crystal & symmetry & case & method & remark & result \\
\hline
trigonal InAlNSb(11-20) & P3m1 & 7.8 Å thin film & r²SCAN & doubtful: the gap is so narrow that the bands may be crossed or inverted & theoretical lowest direct bandgap 0.222 eV \\
trigonal CsRbTiF6(11-20) & P3m1 & 9.1 Å thin film & GGA-PBE & doubtful: it includes the strain energy of another functional's geometry & surface energy per unit area 0.3 J/m2 \\
Heusler MnCo2Si & Fm-3m & iron-for-cobalt substitution (Fe(Co)), 25% Fe doping & r²SCAN & - & D(E) averaged from about 0.4 eV below to about 0.4 eV above E_F 0.395 states/eV per atom; electron spin polarization in an energy window around E_F 87.46 %; total magnetization of the cell 9 μ_B; largest on-site spin moment 2.833 μ_B \\
rhombohedral B6P & R-3m & neutral boron vacancy (V(B)) (next to 5 B and 1 P), 28 atoms/cell & GGA-PBE & doubtful & total magnetization of the cell 0.364 μ_B; largest on-site spin moment 0.044 μ_B \\
dwornikite (H2NiSO5) & - & neutral hydrogen vacancy (V(H)), 36 atoms/cell & GGA-PBE & - & total magnetization of the cell 7.003 μ_B; largest on-site spin moment 1.618 μ_B \\
AlBN2 & - & freestanding sheet & HSEsol & - & theoretical band gap E_g 4.6 eV \\
tetragonal AlSb(100) & I-4m2 & 10.9 Å thin film & PET-OMAD-S (machine-learned potential) & - & surface energy per unit area 0.5 J/m2 \\
Heusler MnRh2Ge & Fm-3m & (110) surface, 8.5 Å film & PW91 & doubtful: it includes the strain energy of another functional's geometry & surface energy per unit area 1.4 J/m2 \\
orthorhombic Fe2Co(010) & Fmmm & 4.0 Å thin film & GGA-PBE & - & net spin moment 2.4 μ_B/atom \\
rhombohedral ordered Sn0.75Ge0.25Te0.75Se0.25 & R3m & - & WC & doubtful: it includes the strain energy of another functional's geometry & formation energy referenced to the R3m phases of Sn3GeTe4 and Sn3GeSe4 10.50 meV/atom \\
monoclinic ordered GaTe0.25Se0.75 & P2/m & freestanding sheet, 1L & r²SCAN & doubtful & CBM depth below vacuum 3.6 eV \\
Sn2GeS2Se4 & - & arsenic-for-selenium substitution (As(Se)) (site 1 of 4) in a sheet, 25% As doping & PBE+D3(BJ) & doubtful & WF 4.6 eV \\